Task: estimate the GW (G0W0 from r2SCAN) result for Ag<sub>2</sub>CdGeSe<sub>2</sub>Te<sub>2</sub> [C2].
Answer: computed E<sub>g</sub>^dir 0.630 eV